{"formula": "Ir₂Rh", "sg": "No. 71", "xc": "PET-OMAD-S (machine-learned potential)", "remark": "without LO-TO splitting", "highest zone-center phonon frequency [cm⁻¹]": 193}
{"formula": "CdIn₄As₄S", "sg": "No. 160", "xc": "DFT (LDA)", "theoretical band gap [eV]": 0.00}
{"formula": "Al₂BPAs₂", "sg": "No. 156", "case": "at 3 GPa", "xc": "DFT-r2SCAN", "change in volume [%]": -3.158}
{"formula": "LaScPS", "sg": "R3m", "xc": "DFT-HSE06", "remark": "doubtful: it includes the strain energy of another functional's geometry", "formation energy [eV per atom]": -1.99}
{"formula": "ordered ZrSi₀.₂₅Ge₀.₇₅", "sg": "No. 6", "xc": "PET-MAD-S 1.6 (machine-learned potential)", "volume [Å³ per atom]": 18.6}
{"formula": "ReTiMoS₆", "sg": "No. 156", "xc": "HSE06+D3(BJ)", "remark": "doubtful: the cell isn't fully relaxed", "volume [Å³ per atom]": 16.9}
{"formula": "Hf2Ta3VC4", "sg": "C2", "xc": "MS-B86bl", "theoretical band gap [eV]": 0.00}
{"formula": "MgZn₂SSe₂", "sg": "No. 71", "xc": "mTASK", "hole mass (harmonic mean over directions) [m_e]": 0.474}
{"formula": "Ti₆Au₄InPb", "sg": "No. 139", "xc": "DFT-HSE06", "theoretical band gap [eV]": 0.00}
{"formula": "C2H3AgClN", "sg": "P21/m", "case": "at 1.5 GPa", "xc": "GW (G0W0 from r2SCAN)", "theoretical smallest direct gap [eV]": 5.450}
{"formula": "ordered Cd₀.₇₅Hg₀.₂₅Te", "sg": "No. 38", "xc": "DFT-HSE06", "formation energy [eV per atom]": -0.48}
{"formula": "MgHg₂Zn₃S₆", "sg": "No. 8", "xc": "GW (G0W0 from r2SCAN)", "theoretical band gap [eV]": 2.25}
{"formula": "MoNi3Zn2", "sg": "P4/mmm", "xc": "DFT-r2SCAN", "density of states within about 0.2 eV of the Fermi level [states/eV per atom]": 0.538}
{"formula": "TaPt", "sg": "No. 129", "xc": "MS-PBEl", "formation energy [eV per atom]": -0.65}
{"formula": "AlB2-type zirconium diboride", "case": "+1% biaxial strain in the (10-10) plane, other dimensions held", "xc": "MACE-MPA-0 (machine-learned potential)", "lowest optical phonon at the zone centre (negative if imaginary) [cm⁻¹]": 393.9}
{"formula": "ordered In₀.₇₅Al₀.₂₅As₀.₇₅Sb₀.₂₅", "sg": "No. 25", "case": "at 0.5 GPa", "xc": "DFT-r2SCAN", "theoretical band gap [eV]": 0.27}
{"formula": "GaAl2AsP2", "sg": "Cm", "xc": "DFT-PBEsol", "remark": "without LO-TO splitting", "highest zone-center phonon frequency [cm⁻¹]": 439}
{"formula": "NiAuSn", "sg": "No. 139", "case": "+1.5% uniaxial strain along [100], other dimensions held", "xc": "LDA (VWN)", "density of states within about 0.2 eV of the Fermi level [states/eV per atom]": 0.684}
{"formula": "Sc₂Co₂MnRuGe₄", "sg": "No. 21", "xc": "SCAN", "remark": "not the ground state", "theoretical band gap [eV]": 0.00}
{"formula": "TiZn₂Al", "sg": "No. 123", "xc": "HISS+SOC", "volume [Å³ per atom]": 14.8}
{"formula": "Sr2GeO4", "sg": "I4/mmm", "xc": "DFT (LDA)", "remark": "doubtful: it includes the strain energy of another functional's geometry", "formation energy [eV per atom]": -2.87}
{"formula": "Hf₂Mo", "sg": "No. 123", "case": "on the lattice of Ta2Mo", "xc": "DFT-r2SCAN", "resistivity times mean free path, ρλ (along c) [10⁻¹⁶ Ω m²]": 12.12}
{"formula": "ordered Cd₀.₈Hg₀.₂S", "sg": "No. 82", "xc": "DFT-r2SCAN", "remark": "without LO-TO splitting", "highest zone-center phonon frequency [cm⁻¹]": 288}
{"formula": "MgPtIn", "sg": "No. 216", "xc": "DFT-r2SCAN", "formation energy [eV per atom]": -0.68}
{"formula": "Sn₃Ge₂C", "sg": "No. 119", "xc": "rev-vdW-DF2", "volume [Å³ per atom]": 25.4}
{"formula": "K₂SrCdNiS₄", "sg": "No. 8", "xc": "MACE-MPA-0 (machine-learned potential)", "transverse speed of sound in a polycrystal [km/s]": 1.802, "elastic Debye temperature [K]": 198.8}
{"formula": "MgRuAs", "sg": "P4/nmm", "xc": "DFT-PBEsol", "bulk modulus [GPa]": 110}
{"formula": "CsInS₂", "sg": "No. 119", "xc": "DFT-PBEsol", "elastic constant C33 [GPa]": 55.87, "elastic constant C44 [GPa]": 20.77, "Poisson's ratio (Hill average)": 0.269, "longitudinal speed of sound in a polycrystal [km/s]": 3.639, "transverse speed of sound in a polycrystal [km/s]": 2.047, "elastic Debye temperature [K]": 221.8}
{"formula": "LaYCu2O4", "sg": "P-3m1", "xc": "DFT-PBEsol", "theoretical smallest direct gap [eV]": 2.559}
{"formula": "Ga₃As₂Sb", "sg": "No. 36", "xc": "DFT (LDA)", "remark": "doubtful: it includes the strain energy of another functional's geometry", "formation energy [eV per atom]": -0.23}
{"formula": "ordered BaMnNiSb₁.₅As₀.₅", "sg": "No. 5", "xc": "SevenNet-l3i5 (machine-learned potential)", "formation energy [eV per atom]": -0.48}
{"formula": "sodium hexafluorohafnate", "sg": "No. 162", "xc": "PET-MAD-S 1.6 (machine-learned potential)", "bulk modulus [GPa]": 49}